DFT results

Calculations on Sc3GaAl2N6 (scandium gallium aluminum nitride) (P3m1, No. 156) (on the lattice of In3GaAl2N6) with HSE (remark: without LO-TO splitting) yield a top zone-centre optical mode of 764 1/cm. With N12, we obtain for cubic cadmium(II) selenide (F-43m, No. 216) (-1.5% uniaxial strain along [110]) a lowest optical-branch frequency at the BZ center (negative for an imaginary mode) of 161.9 1/cm. With GGA-PBEsol, we obtain for BaPtCd3 (I4mm) an average DOS within approximately ±0.2 eV of the Fermi level of 0.491 states/eV per atom. Calculations on BaRu2C2 (barium ruthenium carbide) (I4/mmm, No. 139) (on the lattice of BaFe2C2) with MS1 yield a calculated band gap of 0.0 eV.